Calculations on the carbon-fluorine pair (C_Al–F_O) in sapphire (Al₂O₃) (charge +1, spin 1/2, about C1 symmetry, nucleus: C with 3 O at 1.39 to 1.40 Å, part of the defect and with the most spin) with hybrid DFT (HSE06) yield an isotropic ¹³C hyperfine coupling constant of 386 MHz, a ¹³C anisotropic hyperfine parameter b (A∥ = a + 2b) of 80.1 MHz, a N↑ − N↓ in the atom's Voronoi cell of 0.676 electrons, a net s-electron spin within the atom's projector augmented-wave sphere of 0.063 electrons and an integrated p spin density inside the atomic PAW sphere of 0.398 electrons.

Calculations on P on N's site next to interstitial N in wurtzite GaN (space group P63mc) (charge 0, spin 1/2, about Cs symmetry, nucleus: Ga with 4 N at 1.93 to 1.96 Å, 5.07 Å from the atom with the most spin, mean of 2 alike) with hybrid DFT (HSE06) (remark: the isotropic part lacks core polarization) yield an isotropic hyperfine parameter a(⁶⁹Ga) of 23.8 MHz and a Ga-69 dipolar hyperfine constant A_dip (A∥ = A_iso + 2A_dip) of 1.93 MHz.

Calculations on the band of the rock of CH3 bonded to N (mixed with the antisymmetric N-C stretch of CH3 bonded to N; the lower in wavenumber of 2 such; 3 modes per cell) at the reacting site after the step SiMe3(NMe2) → SiMe3* + NMe2* on bare monoclinic HfO2(-111) (1.3 nm² cell) with DFT (PBEsol) (remark: such values missed their lab check in r2SCAN+rVV10; the product may have lower forms) yield an intensity-weighted band center in the harmonic approximation of 1097 1/cm.

Calculations on a surface Ga atom (bonded to 3 O, and to N of the adsorbate; 1.2 Å below the adsorbate-free surface's top heavy atom) beside the adsorbed product of the step O-Ti(NMe2)3* + H2O → O-Ti(NMe2)2(OH)* + HNMe2 (earlier: Ti(NMe2)4 binds at O-H and loses NMe2 as HNMe2) on amorphous InGaZnO₄ with 6.9 OH groups/nm² (coverage 0.86 per nm²) with r²SCAN ΔSCF on r²SCAN+rVV10 geometries (remark: its lab check passed, but had no case like this; one small patch, and a learned potential made the glass; the surface is metastable, as it has a lower form; the product may have lower forms) yield a Ga 2p3/2 core-level shift with respect to the substrate line of 0.27 eV, an initial-state term of ΔE_B(Ga 2p3/2) relative to the substrate line of 0.12 eV and a final-state term of ΔE_B(Ga 2p3/2) relative to the substrate peak of 0.15 eV.